Relaxed structures from a DFT study of the reaction N2H4 → NH2* + NH2* (dissociative adsorption) on bare Nb(110)

They can include metastable forms and reference structures, such as a clean host or a free molecule. Learned potentials proposed many of the starting structures, and made any amorphous part.

A slab (H4N2Nb64), relaxed in r2SCAN+rVV10 with the first 32 atoms held:
70
Lattice="11.4108 0 0 -3.8036 10.7582 0 0 0 22.5" pbc="T T F"
Nb 0.951 1.345 6
Nb 3.804 1.345 6
Nb 6.656 1.345 6
Nb 9.509 1.345 6
Nb 0 4.034 6
Nb 2.853 4.034 6
Nb 5.705 4.034 6
Nb 8.558 4.034 6
Nb -0.951 6.724 6
Nb 1.902 6.724 6
Nb 4.755 6.724 6
Nb 7.607 6.724 6
Nb -1.902 9.413 6
Nb 0.951 9.413 6
Nb 3.804 9.413 6
Nb 6.656 9.413 6
Nb 0 0 8.329
Nb 2.853 0 8.329
Nb 5.705 0 8.329
Nb 8.558 0 8.329
Nb -0.951 2.69 8.329
Nb 1.902 2.69 8.329
Nb 4.755 2.69 8.329
Nb 7.607 2.69 8.329
Nb -1.902 5.379 8.329
Nb 0.951 5.379 8.329
Nb 3.804 5.379 8.329
Nb 6.656 5.379 8.329
Nb -2.853 8.069 8.329
Nb 0 8.069 8.329
Nb 2.853 8.069 8.329
Nb 5.705 8.069 8.329
Nb 0.954 1.344 10.645
Nb 7.604 6.725 10.645
Nb 3.814 1.336 10.655
Nb 9.506 1.341 10.661
Nb 6.646 1.353 10.67
Nb 0.005 4.037 10.652
Nb 2.864 4.033 10.692
Nb 5.693 4.035 10.692
Nb 8.553 4.032 10.652
Nb -0.948 6.728 10.661
Nb 1.911 6.716 10.67
Nb 4.743 6.733 10.656
Nb -1.897 9.413 10.653
Nb 0.956 9.408 10.66
Nb 3.798 9.419 10.661
Nb 6.65 9.414 10.654
Nb 1.87 2.687 12.832
Nb 6.689 5.382 12.831
Nb 0.002 0.002 12.892
Nb 5.689 0.021 12.907
Nb -0.944 2.687 12.898
Nb 7.629 2.666 12.887
Nb 0.929 5.402 12.888
Nb 9.502 5.382 12.897
Nb 2.868 8.047 12.907
Nb -0.03 8.092 12.905
Nb 5.677 8.071 12.888
Nb 8.556 8.066 12.892
Nb 4.784 10.736 12.906
Nb -0.923 10.757 12.887
Nb 4.768 2.65 13.067
Nb 3.789 5.418 13.067
N 4.649 3.407 15.305
N 3.913 4.663 15.305
H 5.634 3.638 15.443
H 2.928 4.432 15.447
H 4.345 2.796 16.062
H 4.219 5.274 16.061

A slab (H4N2Nb64), relaxed in r2SCAN+rVV10 with the first 32 atoms held:
70
Lattice="11.4108 0 0 -3.8036 10.7582 0 0 0 22.5" pbc="T T F"
Nb 0.951 1.345 6
Nb 3.804 1.345 6
Nb 6.656 1.345 6
Nb 9.509 1.345 6
Nb 0 4.034 6
Nb 2.853 4.034 6
Nb 5.705 4.034 6
Nb 8.558 4.034 6
Nb -0.951 6.724 6
Nb 1.902 6.724 6
Nb 4.755 6.724 6
Nb 7.607 6.724 6
Nb -1.902 9.413 6
Nb 0.951 9.413 6
Nb 3.804 9.413 6
Nb 6.656 9.413 6
Nb 0 0 8.329
Nb 2.853 0 8.329
Nb 5.705 0 8.329
Nb 8.558 0 8.329
Nb -0.951 2.69 8.329
Nb 1.902 2.69 8.329
Nb 4.755 2.69 8.329
Nb 7.607 2.69 8.329
Nb -1.902 5.379 8.329
Nb 0.951 5.379 8.329
Nb 3.804 5.379 8.329
Nb 6.656 5.379 8.329
Nb -2.853 8.069 8.329
Nb 0 8.069 8.329
Nb 2.853 8.069 8.329
Nb 5.705 8.069 8.329
Nb 5.717 4.049 10.633
Nb 8.548 4.042 10.644
Nb -0.955 6.735 10.649
Nb 7.607 6.724 10.646
Nb -1.915 9.397 10.628
Nb 6.667 9.405 10.645
Nb 0.944 1.349 10.67
Nb 3.801 1.345 10.721
Nb 6.668 1.339 10.67
Nb 9.512 1.345 10.654
Nb 2.854 4.031 10.682
Nb -0.015 4.051 10.658
Nb 1.901 6.726 10.674
Nb 4.758 6.715 10.652
Nb 0.951 9.419 10.683
Nb 3.819 9.399 10.659
Nb 11.394 0.004 12.9
Nb 1.813 2.731 12.882
Nb 7.644 2.679 12.9
Nb 10.418 2.721 12.905
Nb 0.926 5.383 12.896
Nb 3.823 5.354 12.908
Nb 6.643 5.374 12.899
Nb 9.483 5.4 12.895
Nb 5.732 8.047 12.896
Nb -2.84 8.075 12.9
Nb -0.015 8.096 12.904
Nb 2.877 8.072 12.9
Nb 1.991 10.732 12.887
Nb 4.795 10.729 12.906
Nb 4.824 2.726 12.953
Nb -1.031 10.72 12.97
N 3.148 1.113 15.013
N 4.583 1.445 14.956
H 5.075 0.551 15.143
H 2.665 2.005 15.2
H 4.846 2.072 15.722
H 2.946 0.497 15.806

A slab (H4N2Nb64), relaxed in r2SCAN+rVV10 with the first 32 atoms held:
70
Lattice="11.4108 0 0 -3.8036 10.7582 0 0 0 22.5" pbc="T T F"
Nb 0.951 1.345 6
Nb 3.804 1.345 6
Nb 6.656 1.345 6
Nb 9.509 1.345 6
Nb 0 4.034 6
Nb 2.853 4.034 6
Nb 5.705 4.034 6
Nb 8.558 4.034 6
Nb -0.951 6.724 6
Nb 1.902 6.724 6
Nb 4.754 6.724 6
Nb 7.607 6.724 6
Nb -1.902 9.413 6
Nb 0.951 9.413 6
Nb 3.804 9.413 6
Nb 6.656 9.413 6
Nb 0 0 8.329
Nb 2.853 0 8.329
Nb 5.705 0 8.329
Nb 8.558 0 8.329
Nb -0.951 2.69 8.329
Nb 1.902 2.69 8.329
Nb 4.754 2.69 8.329
Nb 7.607 2.69 8.329
Nb -1.902 5.379 8.329
Nb 0.951 5.379 8.329
Nb 3.804 5.379 8.329
Nb 6.656 5.379 8.329
Nb -2.853 8.069 8.329
Nb 0 8.069 8.329
Nb 2.853 8.069 8.329
Nb 5.705 8.069 8.329
Nb 0.947 1.348 10.645
Nb 7.611 6.721 10.645
Nb 3.819 1.341 10.667
Nb 9.505 1.341 10.658
Nb 6.651 1.351 10.665
Nb 0.002 4.039 10.65
Nb 2.856 4.04 10.69
Nb 5.701 4.029 10.69
Nb 8.556 4.03 10.65
Nb -0.947 6.729 10.658
Nb 1.906 6.72 10.664
Nb 4.738 6.729 10.668
Nb -1.897 9.412 10.654
Nb 0.954 9.409 10.66
Nb 3.8 9.419 10.661
Nb 6.65 9.416 10.654
Nb 1.842 2.711 12.828
Nb 6.717 5.359 12.827
Nb -0.001 0.006 12.896
Nb 5.689 0.017 12.903
Nb -0.943 2.68 12.892
Nb 7.618 2.674 12.907
Nb 0.939 5.397 12.907
Nb 9.5 5.39 12.892
Nb -0.035 8.091 12.906
Nb 2.866 8.053 12.902
Nb 5.68 8.075 12.878
Nb 8.558 8.064 12.895
Nb 4.788 10.738 12.906
Nb -0.926 10.755 12.878
Nb 4.806 2.64 13.048
Nb 3.749 5.431 13.048
N 4.279 3.307 15.26
N 4.28 4.764 15.26
H 3.314 3.011 15.41
H 5.245 5.06 15.407
H 4.847 2.935 16.023
H 3.714 5.137 16.023

A slab (H4N2Nb64), relaxed in r2SCAN+rVV10 with the first 32 atoms held:
70
Lattice="11.4108 0 0 -3.8036 10.7582 0 0 0 22.5" pbc="T T F"
Nb 0.951 1.345 6
Nb 3.804 1.345 6
Nb 6.656 1.345 6
Nb 9.509 1.345 6
Nb 0 4.034 6
Nb 2.853 4.034 6
Nb 5.705 4.034 6
Nb 8.558 4.034 6
Nb -0.951 6.724 6
Nb 1.902 6.724 6
Nb 4.755 6.724 6
Nb 7.607 6.724 6
Nb -1.902 9.413 6
Nb 0.951 9.413 6
Nb 3.804 9.413 6
Nb 6.656 9.413 6
Nb 0 0 8.329
Nb 2.853 0 8.329
Nb 5.705 0 8.329
Nb 8.558 0 8.329
Nb -0.951 2.69 8.329
Nb 1.902 2.69 8.329
Nb 4.755 2.69 8.329
Nb 7.607 2.69 8.329
Nb -1.902 5.379 8.329
Nb 0.951 5.379 8.329
Nb 3.804 5.379 8.329
Nb 6.656 5.379 8.329
Nb -2.853 8.069 8.329
Nb 0 8.069 8.329
Nb 2.853 8.069 8.329
Nb 5.705 8.069 8.329
Nb -0.953 6.725 10.646
Nb 7.614 6.722 10.642
Nb -1.898 9.407 10.642
Nb 6.677 9.399 10.635
Nb 3.802 1.344 10.686
Nb 6.664 1.339 10.676
Nb 9.52 1.335 10.658
Nb 0.952 1.355 10.659
Nb -0.017 4.046 10.659
Nb 2.833 4.048 10.685
Nb 5.705 4.035 10.687
Nb 8.554 4.037 10.661
Nb 1.885 6.736 10.659
Nb 4.745 6.72 10.659
Nb 0.946 9.415 10.661
Nb 3.817 9.406 10.658
Nb 7.685 2.649 12.857
Nb -0.946 2.694 12.907
Nb 1.815 2.74 12.903
Nb 0.905 5.413 12.92
Nb 3.732 5.446 12.904
Nb 9.48 5.402 12.91
Nb -2.825 8.047 12.875
Nb -0.032 8.085 12.911
Nb 2.85 8.063 12.908
Nb 5.723 8.065 12.863
Nb -3.793 10.742 12.862
Nb 1.964 10.695 12.857
Nb 4.815 10.715 12.905
Nb 2.854 0.034 12.978
Nb 4.748 2.692 13.031
Nb 6.621 5.366 12.974
N 3.329 1.663 14.479
N 5.236 4.371 14.477
H 2.651 2.145 15.086
H 5.921 4.023 15.15
H 4.543 4.824 15.09
H 3.909 1.169 15.159

A slab (H4N2Nb64), relaxed in r2SCAN+rVV10 with the first 32 atoms held:
70
Lattice="11.4108 0 0 -3.8036 10.7582 0 0 0 22.5" pbc="T T F"
Nb 0.951 1.345 6
Nb 3.804 1.345 6
Nb 6.656 1.345 6
Nb 9.509 1.345 6
Nb 0 4.034 6
Nb 2.853 4.034 6
Nb 5.705 4.034 6
Nb 8.558 4.034 6
Nb -0.951 6.724 6
Nb 1.902 6.724 6
Nb 4.755 6.724 6
Nb 7.607 6.724 6
Nb -1.902 9.413 6
Nb 0.951 9.413 6
Nb 3.804 9.413 6
Nb 6.656 9.413 6
Nb 0 0 8.329
Nb 2.853 0 8.329
Nb 5.705 0 8.329
Nb 8.558 0 8.329
Nb -0.951 2.69 8.329
Nb 1.902 2.69 8.329
Nb 4.755 2.69 8.329
Nb 7.607 2.69 8.329
Nb -1.902 5.379 8.329
Nb 0.951 5.379 8.329
Nb 3.804 5.379 8.329
Nb 6.656 5.379 8.329
Nb -2.853 8.069 8.329
Nb 0 8.069 8.329
Nb 2.853 8.069 8.329
Nb 5.705 8.069 8.329
Nb 4.752 6.73 10.642
Nb 7.587 6.74 10.634
Nb 3.805 9.411 10.646
Nb 6.648 9.415 10.641
Nb 0.95 1.342 10.685
Nb 3.824 1.332 10.684
Nb 6.673 1.334 10.659
Nb 9.511 1.341 10.661
Nb -0.008 4.039 10.676
Nb 2.853 4.033 10.687
Nb 5.706 4.025 10.658
Nb 8.549 4.044 10.658
Nb -0.964 6.732 10.659
Nb 1.906 6.721 10.662
Nb -1.893 9.42 10.66
Nb 0.968 9.402 10.66
Nb 4.842 2.651 12.905
Nb 7.603 2.687 12.908
Nb 10.381 2.728 12.856
Nb 0.886 5.438 12.858
Nb 6.648 5.394 12.863
Nb 9.449 5.421 12.905
Nb 2.884 8.046 12.911
Nb 0.003 8.077 12.906
Nb 5.677 8.089 12.875
Nb 8.538 8.078 12.86
Nb -0.872 10.703 12.902
Nb 1.951 10.728 12.919
Nb 4.776 10.734 12.911
Nb 0.027 0.012 12.983
Nb 1.907 2.68 13.03
Nb 3.806 5.341 12.971
N 1.398 0.992 14.481
N 3.32 3.695 14.478
H 2.05 0.478 15.091
H 3.952 3.175 15.101
H 2.793 4.272 15.136
H 0.778 1.437 15.159

A slab (H4N2Nb64), relaxed in r2SCAN+rVV10 with the first 32 atoms held:
70
Lattice="11.4108 0 0 -3.8036 10.7582 0 0 0 22.5" pbc="T T F"
Nb 0.951 1.345 6
Nb 3.804 1.345 6
Nb 6.656 1.345 6
Nb 9.509 1.345 6
Nb 0 4.034 6
Nb 2.853 4.034 6
Nb 5.705 4.034 6
Nb 8.558 4.034 6
Nb -0.951 6.724 6
Nb 1.902 6.724 6
Nb 4.755 6.724 6
Nb 7.607 6.724 6
Nb -1.902 9.413 6
Nb 0.951 9.413 6
Nb 3.804 9.413 6
Nb 6.656 9.413 6
Nb 0 0 8.329
Nb 2.853 0 8.329
Nb 5.705 0 8.329
Nb 8.558 0 8.329
Nb -0.951 2.69 8.329
Nb 1.902 2.69 8.329
Nb 4.755 2.69 8.329
Nb 7.607 2.69 8.329
Nb -1.902 5.379 8.329
Nb 0.951 5.379 8.329
Nb 3.804 5.379 8.329
Nb 6.656 5.379 8.329
Nb -2.853 8.069 8.329
Nb 0 8.069 8.329
Nb 2.853 8.069 8.329
Nb 5.705 8.069 8.329
Nb 0.946 1.339 10.645
Nb -0.973 6.744 10.646
Nb 4.764 6.726 10.632
Nb 7.585 6.733 10.64
Nb -1.906 9.429 10.639
Nb 3.817 9.394 10.649
Nb 6.658 9.417 10.643
Nb 6.678 1.326 10.671
Nb 9.515 1.341 10.656
Nb 3.814 1.354 10.719
Nb -0.018 4.046 10.672
Nb 2.857 4.032 10.708
Nb 5.713 4.032 10.658
Nb 8.544 4.037 10.657
Nb 1.905 6.712 10.673
Nb 0.965 9.4 10.674
Nb 0.027 0.017 12.9
Nb 2.871 0.024 12.935
Nb 7.637 2.65 12.88
Nb 10.434 2.709 12.896
Nb 6.624 5.372 12.882
Nb 9.459 5.428 12.89
Nb 0.837 5.456 12.875
Nb 2.893 8.028 12.911
Nb -0.005 8.058 12.877
Nb 5.719 8.054 12.896
Nb 8.54 8.115 12.875
Nb 1.976 10.688 12.914
Nb 4.794 10.708 12.907
Nb 1.82 2.714 12.954
Nb 4.826 2.669 13.011
Nb 3.844 5.367 12.968
N 4.396 1.022 14.475
N 3.016 3.859 14.457
H 3.537 1.048 15.038
H 3.593 3.337 15.124
H 2.497 4.489 15.076
H 5.108 0.739 15.157

A slab (H4N2Nb64), relaxed in r2SCAN+rVV10 with the first 32 atoms held:
70
Lattice="11.4108 0 0 -3.8036 10.7582 0 0 0 22.5" pbc="T T F"
Nb 0.951 1.345 6
Nb 3.804 1.345 6
Nb 6.656 1.345 6
Nb 9.509 1.345 6
Nb 0 4.034 6
Nb 2.853 4.034 6
Nb 5.705 4.034 6
Nb 8.558 4.034 6
Nb -0.951 6.724 6
Nb 1.902 6.724 6
Nb 4.754 6.724 6
Nb 7.607 6.724 6
Nb -1.902 9.413 6
Nb 0.951 9.413 6
Nb 3.804 9.413 6
Nb 6.656 9.413 6
Nb 0 0 8.329
Nb 2.853 0 8.329
Nb 5.705 0 8.329
Nb 8.558 0 8.329
Nb -0.951 2.69 8.329
Nb 1.902 2.69 8.329
Nb 4.754 2.69 8.329
Nb 7.607 2.69 8.329
Nb -1.902 5.379 8.329
Nb 0.951 5.379 8.329
Nb 3.804 5.379 8.329
Nb 6.656 5.379 8.329
Nb -2.853 8.069 8.329
Nb 0 8.069 8.329
Nb 2.853 8.069 8.329
Nb 5.705 8.069 8.329
Nb 0.946 1.338 10.643
Nb -0.973 6.744 10.646
Nb 4.765 6.726 10.631
Nb 7.588 6.733 10.64
Nb -1.905 9.429 10.638
Nb 3.817 9.395 10.649
Nb 6.657 9.418 10.644
Nb 6.678 1.326 10.669
Nb 9.514 1.341 10.655
Nb 3.815 1.355 10.717
Nb -0.017 4.045 10.67
Nb 2.856 4.033 10.706
Nb 5.713 4.032 10.655
Nb 8.546 4.037 10.655
Nb 1.904 6.713 10.674
Nb 0.967 9.4 10.674
Nb 0.023 0.017 12.898
Nb 2.874 0.023 12.932
Nb 7.64 2.647 12.88
Nb 10.435 2.71 12.895
Nb 6.629 5.37 12.879
Nb 9.459 5.429 12.89
Nb 0.836 5.455 12.878
Nb 2.894 8.026 12.913
Nb -2.87 8.118 12.875
Nb -0.007 8.058 12.877
Nb 5.72 8.056 12.894
Nb 1.983 10.687 12.912
Nb 4.794 10.71 12.912
Nb 1.818 2.714 12.95
Nb 4.822 2.675 13.008
Nb 3.848 5.371 12.961
N 3.039 3.835 14.449
N 4.4 1.018 14.469
H 3.541 1.037 15.034
H 2.551 4.514 15.044
H 3.583 3.305 15.136
H 5.113 0.742 15.151
